Computed values

amorphous Ga0.45In0.36Sn0.11Zn0.08O1.515
functional: r2SCAN+rVV10
remark: a learned potential made the glass
harmonic specific heat at 500 K: 0.489 kJ/(kg K)
harmonic specific heat at 600 K: 0.504 kJ/(kg K)

amorphous Al58Si25Ti11La6 oxide
functional: r2SCAN+rVV10
remark: a learned potential made the glass
harmonic specific heat at 500 K: 0.879 kJ/(kg K)
harmonic specific heat at 600 K: 0.926 kJ/(kg K)

amorphous As8Se87S5
functional: r2SCAN+rVV10
remark: a learned potential made the glass
harmonic specific heat at 100 K: 0.234 kJ/(kg K)
harmonic specific heat at 150 K: 0.274 kJ/(kg K)
harmonic specific heat at 200 K: 0.294 kJ/(kg K)
harmonic specific heat at 250 K: 0.305 kJ/(kg K)
harmonic specific heat at 300 K: 0.311 kJ/(kg K)
harmonic specific heat at 400 K: 0.318 kJ/(kg K)

Ni0.78B0.22 glass
functional: DFT (r2SCAN)
remark: a learned potential made the glass
harmonic specific heat at 500 K: 0.487 kJ/(kg K)
harmonic specific heat at 600 K: 0.496 kJ/(kg K)

amorphous Ta53Ti28Nb11Si8 oxide
functional: r2SCAN+rVV10
remark: a learned potential made the glass
harmonic specific heat at 100 K: 0.153 kJ/(kg K)
harmonic specific heat at 150 K: 0.231 kJ/(kg K)
harmonic specific heat at 200 K: 0.293 kJ/(kg K)
harmonic specific heat at 250 K: 0.340 kJ/(kg K)
harmonic specific heat at 300 K: 0.376 kJ/(kg K)
harmonic specific heat at 400 K: 0.424 kJ/(kg K)

amorphous hafnium aluminum oxynitride (Al/(Hf+Al) = 0.4, N/(N+O) = 0.5)
functional: r2SCAN+rVV10
remark: a learned potential made the glass
harmonic specific heat at 100 K: 0.120 kJ/(kg K)
harmonic specific heat at 150 K: 0.183 kJ/(kg K)
harmonic specific heat at 200 K: 0.236 kJ/(kg K)
harmonic specific heat at 250 K: 0.279 kJ/(kg K)
harmonic specific heat at 300 K: 0.311 kJ/(kg K)
harmonic specific heat at 400 K: 0.354 kJ/(kg K)

amorphous C-H (21 at.% H, balance C, 2.713 g/cc)
functional: r2SCAN+rVV10
remark: a learned potential made the glass; the glass is under strong stress
harmonic specific heat at 100 K: 0.0786 kJ/(kg K)
harmonic specific heat at 150 K: 0.201 kJ/(kg K)
harmonic specific heat at 200 K: 0.357 kJ/(kg K)
harmonic specific heat at 250 K: 0.530 kJ/(kg K)
harmonic specific heat at 300 K: 0.709 kJ/(kg K)
harmonic specific heat at 400 K: 1.05 kJ/(kg K)

amorphous hafnium silicon aluminum oxynitride (Si/(Hf+Si+Al) = 0.34, Al/(Hf+Si+Al) = 0.26, N/(N+O) = 0.5)
functional: r2SCAN+rVV10
remark: a learned potential made the glass
harmonic specific heat at 100 K: 0.132 kJ/(kg K)
harmonic specific heat at 150 K: 0.208 kJ/(kg K)
harmonic specific heat at 200 K: 0.274 kJ/(kg K)
harmonic specific heat at 250 K: 0.328 kJ/(kg K)
harmonic specific heat at 300 K: 0.371 kJ/(kg K)
harmonic specific heat at 400 K: 0.432 kJ/(kg K)

Ni0.76Cu0.11Si0.13 glass
functional: DFT (r2SCAN)
remark: a learned potential made the glass; some cells are partly ordered
harmonic specific heat at 100 K: 0.236 kJ/(kg K)
harmonic specific heat at 150 K: 0.322 kJ/(kg K)
harmonic specific heat at 200 K: 0.369 kJ/(kg K)
harmonic specific heat at 250 K: 0.395 kJ/(kg K)
harmonic specific heat at 300 K: 0.411 kJ/(kg K)
harmonic specific heat at 400 K: 0.428 kJ/(kg K)

amorphous Ga43Ge30Zn27 oxide
functional: r2SCAN+rVV10
remark: a learned potential made the glass
harmonic specific heat at 500 K: 0.590 kJ/(kg K)
harmonic specific heat at 600 K: 0.611 kJ/(kg K)

amorphous Ge0.27As0.36Te0.37
functional: r2SCAN+rVV10
remark: a learned potential made the glass
harmonic specific heat at 500 K: 0.262 kJ/(kg K)
harmonic specific heat at 600 K: 0.263 kJ/(kg K)

amorphous Si–C (47 at.% Si and 53 at.% C, 2.406 g/cc)
functional: r2SCAN+rVV10
remark: a learned potential made the glass; the glass is under strong stress
harmonic specific heat at 500 K: 1.04 kJ/(kg K)
harmonic specific heat at 600 K: 1.10 kJ/(kg K)